At the HSE06 hybrid DFT level, Y3InN (space group Pm-3m) shows a ΔEf of -1.14 eV per atom. According to DFT (PBEsol), Cu₂HgSSeSnTe₂ (space group No. 1) has a longitudinal acoustic velocity (polycrystalline average) of 3.628 km s⁻¹, a polycrystalline shear wave velocity of 1.779 km s⁻¹ and a Debye temperature (elastic) of 201.5 K.